HSE06 run on bixbyite In2O3 (Ia-3), Ga on In's site next to a vacancy of In, on the In site with 6 O neighbours at a mean 2.19 Å and the In site with 6 O neighbours at a mean 2.19 Å, net spin 2 μB at charge +1 and 1 μB at charge 0 (remark: the same atoms are lower as another defect; the carrier changes its orbital on the way; the host also self-traps holes; such barriers missed their lab check, and real ones can be far lower) finished: Marcus capture barrier (hole capture at charge 0) = 0.00 eV
r2SCAN+rVV10 with HSE06 band edges run on 2H-molybdenum(IV) selenide (P63/mmc, no. 194), Sc replacing Mo (remark: less sure for a partly filled d or f shell; this method missed its lab check) finished: transition level above valence band (0/-1) = 0.34 eV, transition level below conduction band (0/-1) = 1.05 eV, transition level above valence band (-1/-2) = 0.80 eV, transition level below conduction band (-1/-2) = 0.59 eV
PBEsol run on Sn monomer at a close-packed step on Nb(110) (remark: the same calculation in r2SCAN+rVV10 missed its lab check on barriers) finished: hopping barrier on the upper terrace = 0.240 eV, hopping barrier along the step's foot = 0.410 eV, barrier for descending the step by a hop, from its upper edge = 0.944 eV, Ehrlich-Schwoebel barrier by a hop (descent saddle less terrace saddle) = 0.663 eV, barrier for descending the step by exchange, from its upper edge = 0.528 eV, Ehrlich-Schwoebel barrier by exchange (descent saddle less terrace saddle) = 0.247 eV
harmonic transition-state theory on r2SCAN+rVV10//rev-vdW-DF2 run on transfer of the cyclo-C(CH2CH2)CHCHCHCH ligand from the Mo adatom of Mo(cyclo-C(CH2CH2)CHCHCHCH)* to the Mo(110) surface (remark: the same calculation in rev-vdW-DF2 missed its lab check on barriers; the barrier may be far too high, as the path may not begin at the reactant's lowest pose) finished: log10 of the backward rate constant in s⁻¹ (300 °C, per site at unit coverages) = 7.3